## tetragonal Li4O [I41/amd]
DFT-r2SCAN results
cell volume per atom: 11.6 Å³/atom

## triclinic AuGaZrO4 [P-1]
DFT-r2SCAN results
cell volume per atom: 12.7 Å³/atom

## Zr5O3 [Cmc21]
DFT-r2SCAN results
cell volume per atom: 15.2 Å³/atom

## monoclinic NbAsO4 [P21/c], NSP calculation
r2SCAN+rVV10 results
cell volume per atom: 14.0 Å³/atom

## CuOsO3 [R-3c]
r2SCAN+U results
cell volume per atom: 10.3 Å³/atom

## MgVO2 [R-3m]
DFT-r2SCAN results
cell volume per atom: 9.5 Å³/atom

## hexagonal MoSe3 [P-62m]
r2SCAN+rVV10 results
cell volume per atom: 25.5 Å³/atom

## rhombohedral TiGeO3 [R-3]
DFT-r2SCAN results
cell volume per atom: 14.6 Å³/atom